First-principles data

Q: What does PBEsol at r²SCAN's lattice give for the Zr-H pair (Zr_{Al}–Hᵢ) in 2H-aluminum nitride (defect charge 0, Cs point symmetry)?
A: The mean distance from H to 2 Al neighbours (for the defect's H) is 1.824 Å.

Q: What does DD-r²SCAN give for the Na-F pair (Na_{Ca}–Fᵢ) in fluorite calcium fluoride (global-minimum configuration found for each charge state) (remark: not checked against measurements)?
A: The transition level above valence band (+1/0) is 2.78 eV, the pressure coefficient of the transition level's height above the valence band (+1/0) is -17 meV/GPa and the pressure coefficient of the transition level's depth below the conduction band (+1/0) is 88 meV/GPa.

Q: What does rev-vdW-DF2 give for I atom adsorbed on Rh(111) at a PF₃ precoverage of 3.0 nm⁻² (lateral cell area: 1.01 nm²)?
A: The shortest bond from adsorbate I to surface Rh is 2.64 Å.

Q: What does DFT (PBEsol) give for polar orthorhombic HfO₂ (space group 29) with cation-site Y at 6.25% and compensating O vacancies on 1.56% of the O sublattice (film constrained in plane to the (001) net of the polar phase, biaxially strained by 0%, own lowest-energy orientation, alloy modeled by one Hf₃₀Y₂O₆₃ SQS) (remark: not checked against measurements)?
A: The energy relative to the polar Pca21 film is 0.0 meV per formula unit.

Q: What does HISS give for Ag on Si's site in 3C-SiC (space group F-43m) (net spin 2 μB at charge -1 and 1 μB at charge -2) (remark: the spin is unsure; such values missed their lab check)?
A: The emission width at 0 K (hole capture at charge -2) is 0.34 eV.

Task: estimate the optB86b-vdW result for a bilayer of GaSe-type GaInS2 (S-Ga-In-S from the bottom) on HfSe2 in AbC AccA stacking (stacking sequence read from the bottom up, capital letters denote anions, lattice-matched by strain) (remark: not checked against measurements).
Answer: electrostatic potential step (vacuum above minus below) -336.8 mV, interlayer shear mode of rigid layers 14.4 cm-1 and interlayer breathing mode of rigid layers 28.2 cm-1

Q: What does r2SCAN meta-GGA give for phosphorus at the Σ13 (320)[001] symmetric tilt boundary of face-centered cubic Cu (solute at the most compressed Cu site of the GB, 1 atom per 0.69 nm²) (remark: this method missed its lab check)?
A: The segregation energy from a substitutional site in bulk Cu (negative if bound) is -0.80 eV.

Q: What does RPBE//r²SCAN+rVV10 give for the reaction Fe(CO)5 → Fe(CO)4* + CO (neutral ligand's displacement) on hydroxylated monoclinic HfO2(-111), with 2.3 terminal OH and 2.3 bridging OH per nm² (1.31 nm² cell) (remark: not checked against measurements)?
A: The adsorption energy before reaction (negative if bound) is 0.53 eV, the reaction energy (from the separated reactants to the separated products) is 1.95 eV, the reaction energy (from the separated reactants to the separated products, at the best site found) is 1.54 eV, the reaction energy (from the separated reactants to the adsorbed products, before desorption) is 1.92 eV and the desorption energy of the gaseous product is 0.02 eV.